Calculated properties

Mo(CO)6/a-SiO2 with 4.1 surface Si-CH3 groups per nm² (undissociated, 0.69 molecules/nm²) was studied in rev-vdW-DF2//r2SCAN+rVV10 (remark: not checked against measurements; one small patch, and a learned potential made the glass), where its adsorption energy (negative if bound) equals -0.46 eV.
AlMe3 adsorbed on bare α-Al2O3(1-102) (coverage 0.82 per nm², intact) was studied in rev-vdW-DF2//r2SCAN+rVV10 (remark: not checked against measurements; counts from the monomer, though the vapour can be largely dimers), where its adsorption energy (negative if bound) equals -2.27 eV.
CF/Si(100)-(2×1)-Cl (one Cl bonded to each dimer atom) (undissociated, 0.85 molecules/nm²) was studied in r2SCAN+rVV10 (remark: not checked against measurements; the gap nearly closes, so it's sensitive to the cell and method; at best metastable, as a reacted form is lower in r2SCAN+rVV10), where its adsorption energy (negative if bound) equals -1.02 eV.
MoOCl4 adsorbed on fluorinated monoclinic HfO2(-111), with 18.3 F per nm² (coverage 0.76 per nm², intact) was studied in RPA@PBEsol//r2SCAN+rVV10 (remark: not checked against measurements; the surface is metastable, as it has a lower form), where its adsorption energy (negative if bound) equals -0.62 eV.
Within optB88-vdW//rev-vdW-DF2, MoH2Cp2 adsorbed on Mo(111) (remark: the same calculation in rev-vdW-DF2 missed its lab check; some starts fell apart, so it may be short-lived) is found to have an adsorption energy (negative if bound) of -3.55 eV and a formation energy (against Mo(s), CH4(g) and H2(g)) of 8.23 eV.